{"formula": "LiN2V", "sg": "Pna21, no. 33", "xc": "r2SCAN", "net magnetic moment μ [μ_B/atom]": 0.0}
{"formula": "MoN4Sr3", "sg": "Pbca, no. 61", "xc": "GW (G0W0 from r2SCAN)", "computed electronic band gap [eV]": 3.6}
{"formula": "MgFe3O5", "sg": "Cmcm", "xc": "r2SCAN+U", "site magnetic moment (max.) [μ_B]": 3.88, "saturation magnetization [T]": 0.00, "magnetic energy difference ΔE = E_other − E_FM (lowest-energy other order) [meV per magnetic atom]": -94}
{"formula": "BeTe4Zn3", "sg": "I-42m, no. 121", "xc": "r2SCAN", "mean atomic volume [Å³/atom]": 27}